AlMe3 adsorbed on fluorinated monoclinic HfO2(-111), with 18.3 F per nm², coverage 0.76 per nm², intact by r2SCAN+rVV10 (remark: not checked against measurements; partly dissociated, with a bond stretched by over 18%; the surface is metastable, as it has a lower form; at best metastable, as a reacted form is lower in r2SCAN+rVV10; a bond of the surface opens) => adsorption energy relative to ½ Al2Me6 -0.38 eV
isolated H₂S molecule on unsupported graphene with a V_6 pore (one hexagon removed) lined by 6 N atoms in place of C by HSE06-D3(BJ) on r2SCAN+rVV10 geometries (remark: r2SCAN+rVV10 missed its lab check on the few such cases measured; the molecule can also react with the sheet) => adsorption energy (in its physisorption well on the way in, negative if bound) -0.460 eV, adsorption energy (in its physisorption well on the way out, negative if bound) -0.410 eV
AlMe2Cl adsorbed on α-cristobalite SiO2(101) with 4.9 single silanols per nm², coverage 0.61 per nm², intact by rev-vdW-DF2//r2SCAN+rVV10 (remark: the same calculation in r2SCAN+rVV10 missed its lab check) => adsorption energy relative to ½ [AlMe2Cl]2 -0.62 eV
AlMe2Cl adsorbed on Si(100)-(2×1), with one OH and one H on each dimer, and every OH on the same side of the row, coverage 0.85 per nm², intact by ωB97M-V//r2SCAN+rVV10 (remark: not checked against measurements) => adsorption energy relative to ½ [AlMe2Cl]2 -0.98 eV
AlCl₃/AlN(101̄0), clean surface, coverage 1.08 per nm², intact by ωB97M-V//r2SCAN+rVV10 (remark: not checked against measurements; at best metastable, as a reacted form is lower in r2SCAN+rVV10) => E_ads (vs. ½ Al₂Cl₆) -3.72 eV